Simulation summary

the cleavage of the Si–N bond of the silicon nitride cluster model Si(NH2)2(OH)-N(SiH3)2 by HF in aqueous solution (3 additional explicit H₂O, etchant at 1 mol L⁻¹, associative reaction path) was studied in LC-ωPBE-D3(BJ)/SMD//B3LYP-D4 (remark: this method missed its lab check; probably overstates the barrier, as another protonated group would leave first; another path, with a much lower barrier, may be taken instead; ωB97M-V's Si-N barriers are far below those from measured etch rates), where its Gibbs free energy barrier at 25 °C (largest rise from the reactants or any preceding minimum) equals 71.5 kJ mol⁻¹ and its log10 of the pseudo-first-order Eyring rate constant per bond in s⁻¹ at 25 °C and 1 mol/L etchant equals 0.3.

Within PBEsol on r2SCAN+rVV10 geometries, free-standing wz-GaN(0001) (bulk space group P6_3mc, thickness of 6 cation layers) (2×2 surface unit cell (35 Å²) with 3 each of NH2⁻ and H⁺ adsorbed on the positive and negative sides, respectively) (remark: not checked against measurements; sensitive to the arrangement of H) is found to have a ΔE_vac (P+ surface minus P− surface) of 1.40 eV.